DFT results

rhombohedral As1 P1 S6 Sn1 (R3) by PBEsol -> volume 19.8 Å³ per atom
NbPd2 (Immm), +3% uniaxial strain along [100] by CHGNet 0.3.0 (machine-learned potential) -> volume 16.1 Å³ per atom
rhombohedral Ag2 Co3 Ti2 (R3m) by PBEsol+DMFT -> largest lasting moment of a d shell in the paramagnet 1.773 μB, largest instantaneous moment of a d shell 1.923 μB
tetragonal Cd3 Ga1 Lu4 (P4/mmm) by PBEsol -> volume 22.7 Å³ per atom
Pd2Al (I4/mcm) by PBEsol+SOC -> density of states within about 0.2 eV of the Fermi level 0.368 states/eV per atom
monoclinic Cs1 K1 O2 (C2/c) by LAK (remark: doubtful: it includes the strain energy of another functional's geometry) -> formation energy -1.22 eV per atom
rhombohedral sodium chromate(VI) (R-3) by r2SCAN -> static dielectric constant 5.9
monoclinic C8H4Cl2N2 (C2/c) by r²SCAN+D3(BJ) (remark: doubtful) -> hole mass (harmonic mean over directions) 1.928 m_e
orthorhombic Be1 Se2 (Pnnm) by SCAN -> formation energy -0.33 eV per atom
Bi1 Ge1 Sc1 Te4, two-dimensional crystal, +0.75% biaxial strain in its plane by LDA -> hole mass (harmonic mean over directions) 0.513 m_e
hexagonal dilithium disulfide (P63/mmc) by PBEsol -> elastic constant C33 107.9 GPa, elastic constant C44 13.97 GPa, Poisson's ratio (Hill average) 0.267, longitudinal speed of sound in a polycrystal 5.746 km/s, transverse speed of sound in a polycrystal 3.238 km/s, elastic Debye temperature 427.1 K
tetragonal C4 Cu1 N6 (P42/mnm), on the lattice of MnC4N6 by PET-OMat-S+D3(BJ) (machine-learned potential) -> elastic constant C44 8.38 GPa, Poisson's ratio (Hill average) 0.251